Computed values

[rev-vdW-DF2] a parallel bilayer of MoS2 sliding from AbA BcB to AbA CaC stacking, at -2% biaxial strain, sites lettered from the bottom, anions in capitals (remark: not checked against measurements): τ_max for interlayer sliding = 507 MPa
[HSE06 on r²SCAN geometries] amorphous Ga2O3, O atom (neighbours Ga at 1.91 Å (which has 4 O), Ga at 1.93 Å (5 O), Ga at 2.24 Å (5 O), Ga at 2.27 Å (5 O); 1.55 Å from the defect) at an O vacancy (charge +2; the missing O was bonded to 3 Ga; nearest metals Ga at 1.7 Å, Ga at 2.0 Å, Ga at 2.8 Å, Ga at 3.3 Å and Ga at 3.3 Å) (remark: such values missed their lab check; a learned potential made the glass; includes a lasting rearrangement of the glass): ¹⁷O C_Q = 3.78 MHz, asymmetry parameter of the nuclear quadrupole interaction = 0.53
[ωB97X-D3(BJ)] gas-phase reaction ReF6 + HCOOH → Re(HCOO)F5 + HF: reaction entropy change ΔS at 298 K and a pressure of 1 bar = -39.6 J/(mol K), ΣZPE(products) − ΣZPE(reactants) = -0.6 kJ mol⁻¹
[rev-vdW-DF2] elementary step Ru(CH2CHCH2)2* + * → Ru(CH2CHCH2)(CH2CHCH)* + H* on Ru(0001): ν‡ (magnitude of the imaginary frequency, fixed slab) = 813 cm⁻¹, q_ads(TS), net Bader charge = -0.69 e, zero-point energy correction to the forward activation energy = -0.14 eV
[r²SCAN on HSE06 geometries] cubic diamond (carbon), substitutional Be complexed with substitutional S (Be_C–S_C), charge -1, spin 1/2, about Cs symmetry, nucleus: C with 3 C at 1.50 to 1.54 Å and 1 S at 1.78 Å, 1.78 Å from the atom with the most spin: ∫(ρ↑ − ρ↓) dV over the atom's Voronoi cell = 0.088 electrons
[r²SCAN] amorphous indium gallium oxide with an atomic In:Ga ratio of 1:5, Ga atom (neighbours O at 1.82, 1.85, 1.91 and 2.04 Å; nearest metal Ga at 2.98 Å; 4.96 Å from the defect) at an O vacancy holding one H (charge 0; as H on metal; the missing O was bonded to 3 Ga; nearest metals Ga at 1.9 Å, Ga at 1.9 Å, Ga at 2.5 Å, Ga at 3.3 Å and Ga at 3.5 Å) (remark: not checked against measurements; a learned potential made the glass; this method's Ga and In couplings were 30 to 70% too small in two measured radicals; the isotropic part lacks core polarization; this form is never the stable one in HSE06): isotropic hyperfine coupling a_iso of gallium-69 = 243 MHz, ⁶⁹Ga hyperfine tensor principal component with the smallest absolute value = 220 MHz, ⁶⁹Ga HFC tensor principal value of intermediate magnitude = 222 MHz, largest-magnitude principal value of the ⁶⁹Ga hyperfine tensor = 288 MHz
[DFT-LDA] monoclinic P21/c HfO2 doped with 12.5% Ti on the cation sites, clamped to the polar phase's (111) plane at 0% biaxial strain, in its own lowest orientation, one quasi-random Hf28Ti4O64 cell (remark: not checked against measurements; the monoclinic phase is strongly distorted): relative energy with respect to the ferroelectric Pca2_1 film = 38.1 meV per formula unit
[PBEsol ΔSCF on HSE06 geometries] Al2O3-covered Ge(001), Ge atom (bonded to 1 O at 1.86 Å, 1 F at 2.02 Å and 3 Ge at 2.49 to 2.69 Å; bonded to the added F; 0.2 Å into the Ge from the interface) at a Ge dangling bond (backed by three Ge) with added F (charge 0; 0.1 Å into the amorphous Al2O3 from the interface) in a stack (remark: atoms' shifts narrowly missed their lab check; one small model of the interface; includes a wider rearrangement of the stack; a final state kept from drawing electrons into an empty level): Ge 2p BE shift vs. the same atom without the defect = 1.00 eV, initial-state component of the Ge 2p CLS vs. the same atom in the defect-free cell = 0.77 eV, final-state component of the Ge 2p CLS vs. the same atom in the defect-free cell = 0.23 eV
[rev-vdW-DF2] one arsenic atom incorporated substitutionally on the titanium sublattice 1.3 Å beneath the C49-TiSi2(021) surface terminated by silicon, axes a < c < b, As relaxes off the site (remark: this method missed its lab check on pure metals; the real surface would probably be partly covered by its own adatoms; metastable, as the impurity lies lower away from the site; reference state: metastable, as a structure with a displaced host atom lies lower): solute segregation energy (zero at the corresponding site 4.5 Å deep, negative where this site is more stable) = -1.98 eV
[DD-RSH-CAM] In3AlAs4 in P-43m, Ir on Al's site, an ordered alloy: E_ZPL (hole capture, initial charge 0) = 0.64 eV, relaxation energy E_rel (hole capture, initial charge 0) = 0.15 eV, mean phonon energy of the q → q + 1 hole-capture transition with q = 0 = 20 meV, lower bound on the Huang–Rhys factor S for hole capture in charge state 0 = 7.3, classical hole capture barrier (q = 0) = 0.41 eV, PL band maximum ħω_max for radiative capture of a VBM hole in charge state 0 = 0.49 eV
[harmonic transition-state theory on r²SCAN+rVV10//rev-vdW-DF2] cleavage of CHC* into C2* and H* on Al/Cu-terminated η2-CuAl(001) (setting with b shortest and a longest) (remark: the same calculation in rev-vdW-DF2 missed its lab check on barriers): log10 of the forward rate constant in s⁻¹ at 200 °C = 4.1, log10 of the forward rate constant in s⁻¹ at 300 °C = 5.6, log10 of the forward rate constant in s⁻¹ at 400 °C = 6.6, log10 of the reverse rate coefficient in s⁻¹ per surface site at 300 °C, for unit coverages of the reacting species = 6.8
[r²SCAN+rVV10] bare MgO(100) surface, C atom (bonded to 2 H, O and C; one of 4 alike) of intact adsorbed Si(OEt)4, coverage 0.71 per nm²: distance from C to its nearest bonded H neighbour = 1.09 Å, longest C-H bond distance = 1.10 Å, carbon–oxygen bond length = 1.43 Å, bond length d(C-C) = 1.51 Å, height relative to the topmost heavy atom of the surface before adsorption = 3.0 Å